Simulation summary

With PBE, we obtain for AlNbO4 in Cmmm (+2% equibiaxial strain in (001), other strain components zero) a wavenumber of the lowest-lying optical phonon at the Brillouin zone centre (negative if imaginary) of -105.1 1/cm, a relative permittivity ε_r (electronic contribution, averaged over directions) of 5.206 and a zero-frequency electronic refractive index (directional average) of 2.282.

With r²SCAN, we obtain for ordered Si0.5Ge0.25Sn0.25 in P3m1 a wavenumber of the lowest-lying optical phonon at the Brillouin zone centre (negative if imaginary) of 63.21 1/cm.

Calculations on ScAlN2 in R-3m with PBEsol yield a wavenumber of the lowest-lying optical phonon at the Brillouin zone centre (negative if imaginary) of 167.4 1/cm.

Calculations on ordered MoS1.5Se0.25Te0.25 in Pm with PET-MAD-S 1.6+D3(BJ) (machine-learned potential) yield a wavenumber of the lowest-lying optical phonon at the Brillouin zone centre (negative if imaginary) of 29.14 1/cm.

With PET-OMat-S (machine-learned potential), we obtain for WTa2N3 in P-6m2 a wavenumber of the lowest-lying optical phonon at the Brillouin zone centre (negative if imaginary) of 104.5 1/cm.

Calculations on Os2Si2Th in I4/mmm with SevenNet-0 (machine-learned potential) yield a wavenumber of the lowest-lying optical phonon at the Brillouin zone centre (negative if imaginary) of 58.52 1/cm.

With PBE, we obtain for trigonal Te in P3221 (uniaxial strain ∥ [0001]: +1.2%) a wavenumber of the lowest-lying optical phonon at the Brillouin zone centre (negative if imaginary) of 80.08 1/cm.

Calculations on cubic Laves phase Pd2Sr in Fd-3m with PBEsol yield a wavenumber of the lowest-lying optical phonon at the Brillouin zone centre (negative if imaginary) of 82.72 1/cm.